DFT results

crystal, symmetry, system, method, remark, result
CdSe, F-43m, "1/2[110](001) slip, between atomic planes 1.53 Å apart", HSE06 on r2SCAN geometries, not checked against measurements, unstable SFE with out-of-plane relaxation only 1166 mJ/m²
Ge–O bond cleavage in GeH2(GeH3)–OH (germanium cluster model) by HCl in aqueous solution, -, "3 further explicit waters, etchant at 1 mol/L, its parts already together, associative path", PBE0-D3(BJ)/SMD//B3LYP-D4, this method missed its lab check, "G_rel of the reactant complex (RC) at 25 °C, with the infinitely separated reactants set to zero 7.9 kJ mol⁻¹; Gibbs free energy of the first transition state (Ge-Cl bond formation and 2 H transfers) relative to the separated reactants at 25 °C 24.7 kJ mol⁻¹; free energy of the adduct intermediate relative to the isolated reactants at 25 °C -2.1 kJ mol⁻¹; ΔG(separated reactants → product complex) at 25 °C -2.0 kJ mol⁻¹"